compound & space group & system & theory & remark & surface energy σ [J m⁻²] & experiment \\
\hline
(111) β-MgPd3 surface & Pm-3m, No. 221 & 4.5 Å film & MACE-MPA-0 (machine-learned potential) & - & 1.15 & - \\
LaNiZn & P-62m & (10-10) surface, 18.5 Å film & r²SCAN+rVV10 & doubtful: it includes the strain energy of another functional's geometry & 1.41 & - \\
(11-20) RhCo surface & P-6m2, No. 187 & 3.9 Å film & PET-OMat-S (machine-learned potential) & - & 2.35 & - \\
(11-20) Li2TaSbO6 surface & R-3, No. 148 & 5.2 Å film & PW91 & doubtful: it includes the strain energy of another functional's geometry & 0.93 & - \\
CuInS2 & P3m1 & (11-20) surface, 3.9 Å film & PET-OMat-S (machine-learned potential) & - & 0.26 & - \\
CoSi2 & P-3m1 & (11-20) surface, 7.0 Å film & PET-MAD-S 1.6 (machine-learned potential) & - & 1.45 & - \\
BaNi2As2 & C2/m & (001) surface, 11.8 Å film & SevenNet-l3i5 (machine-learned potential) & - & 0.62 & - \\
(11-20) NiFe surface & R-3m, No. 166 & 8.7 Å film & PBE & doubtful: it includes the strain energy of another functional's geometry & 2.59 & - \\
(100) CoNiGeSi surface & P2_1, No. 4 & 13.7 Å film & LDA & doubtful: it includes the strain energy of another functional's geometry & 1.63 & - \\
ilmenite-type LiNbO3 & R-3 & (0001) surface, 9.4 Å film & PET-OMat-S (machine-learned potential) & - & 0.23 & - \\
akimotoite (MgSiO3) & R-3 & (0001) surface, 4.6 Å film & PBEsol & doubtful: it includes the strain energy of another functional's geometry & 1.12 & - \\
(100) gallium bismuthide surface & P4/nmm, No. 129 & 4.7 Å film & PBE & - & 0.32 & - \\
(110) L10 AuAg surface & P4/mmm, No. 123 & 6.2 Å film & PET-OMat-S (machine-learned potential) & - & 0.86 & - \\
(010) NbWGe2Si2 surface & Cm, No. 8 & 9.8 Å film & r²SCAN+rVV10 & doubtful: it includes the strain energy of another functional's geometry & 2.60 & - \\
(110) fcc copper surface & - & 3.8 Å film & revPBE & doubtful: it includes the strain energy of another functional's geometry & 1.36 & Cu (Fm-3m): mean surface energy = 1.72 J/m² (polycrystal) \\
(11-20) CSi3 surface & P3m1, No. 156 & 10.1 Å film & r2SCAN & doubtful: it includes the strain energy of another functional's geometry & 0.61 & - \\
fcc Ir & Fm-3m & (110) surface, 16.3 Å film & SevenNet-l3i5 (machine-learned potential) & - & 2.81 & - \\
(110) CsCl-type iron monoaluminide surface & - & 4.1 Å film & PBE & - & 1.73 & - \\
(110) rock-salt titanium nitride surface & - & 8.9 Å film & MACE-MPA-0 (machine-learned potential) & - & 2.57 & - \\
(010) WVO4 surface & Cmmm, No. 65 & 3.4 Å film & PBE & - & 0.79 & - \\
Ta2TiC3 & C2/m & (100) surface, 6.6 Å film & PET-OMat-S (machine-learned potential) & - & 1.48 & - \\
(11-20) CoCu surface & P-6m2, No. 187 & 7.4 Å film & EAM (force field) & - & 1.97 & - \\
(111) potassium surface & Im-3m, No. 229 & 12.1 Å film & MACE-MPA-0 (machine-learned potential) & - & 0.08 & K (bcc, Im-3m): mean surface energy = 0.149 J/m² \\
(100) TiMo5 surface & P2/m, No. 10 & 5.5 Å film & PBE & - & 3.15 & - \\